{"formula": "ilmenite-type TiSnO3", "sg": "R-3", "xc": "G0W0 with the Wannier-Mott model (from r²SCAN)", "remark": "with the binding by the Wannier-Mott model", "lowest direct exciton energy (G0W0+BSE) [eV]": 2.79}